Computed values

MgIn2SnO6 (magnesium indium tin oxide) in #146 (+1% uniaxial strain along [1-100], other dimensions held) was studied in PET-OMAD-S+D3(BJ) (machine-learned potential), where its energy difference ΔE with respect to the unstrained lattice equals 1.017 meV per atom and its uniaxial stress σ (positive in tension) equals 2.757 GPa.

Within r2SCAN+D3(BJ), TiSnPtS6 (titanium tin platinum sulfide) in #146 (+1.2% biaxial strain in the (0001) plane) (remark: doubtful: the cells may differ in a second way, such as a distortion that only some of them made, so their differences needn't come from the stated change) is found to have an energy difference ΔE with respect to the unstrained lattice of 3.262 meV per atom.

InGa3P2Sb2 in #156 (+3% biaxial strain in the (0001) plane) was studied in PET-OMat-S (machine-learned potential), where its energy difference ΔE with respect to the unstrained lattice equals 17.01 meV per atom and its average in-plane stress (tensile positive) equals 3.232 GPa.

Within r²SCAN, Ba3SrNb2O9 (barium strontium niobium oxide) in #164 (+2.4% biaxial strain in the (0001) plane) is found to have an energy difference ΔE with respect to the unstrained lattice of 10.22 meV per atom and an average in-plane stress (tensile positive) of 4.328 GPa.